Simulation summary

N dangling bond (backed by two Si) with Se in place of the N near the interface of nitrided SiO2 on Si0.75Ge0.25(110) strained to Si, 0.2 angstroms inside the Si0.75Ge0.25 from interface 2 by HISS (remark: one site in one model; shallow levels aren't counted) -> charge state with the lowest formation energy at every Fermi level in the Si0.75Ge0.25 gap 0.00 e